Simulation summary

According to r2SCAN meta-GGA, GeRuSi (space group Pnma) has an E_f of -0.24 eV atom⁻¹.
At the DFT (PBEsol) level, RhCo4Ga5 (space group P4/mmm) shows an E_f of -0.40 eV atom⁻¹.
At the WC level, β-tricalcium dinitride (remark: doubtful: it includes the strain energy of another functional's geometry) shows an E_f of -0.86 eV atom⁻¹. In the lab, Ca3N2 (Ia-3) shows a formation enthalpy of -439.6 kJ/mol (298 K).
At the DFT (PBEsol) level, Y₂Zr₂BiSb (space group #63) shows an E_f of -0.77 eV atom⁻¹.
According to N12, VRuCoGa (space group #216) has an E_f of -0.42 eV atom⁻¹.
At the r2SCAN meta-GGA level, gadolinium dicarbide (space group #15) shows an E_f of -0.38 eV atom⁻¹. In the lab, GdC2 (I4/mmm) shows a formation enthalpy of -25 kcal/mol, or -0.361 eV/atom (298 K).
At the DFT (PBEsol) level, TiNb₂MoO₆ (space group #146) shows an E_f of -2.35 eV atom⁻¹.
At the AM05 level, gallium orthoniobate (space group #30) shows an E_f of -2.35 eV atom⁻¹.
At the DFT (PBEsol) level, ZnSc₄As₄S (space group #160) shows an E_f of -0.78 eV atom⁻¹.
According to SCAN, Ge2SnS2Te (space group P3m1) (remark: doubtful: it includes the strain energy of another functional's geometry) has an E_f of -0.18 eV atom⁻¹.
According to r2SCAN meta-GGA, RhNiAl₂ (space group #51) has an E_f of -0.91 eV atom⁻¹.
According to DFT (PBEsol), LiMgAu8Zn2Ga4 (space group I4/mmm) has an E_f of -0.30 eV atom⁻¹.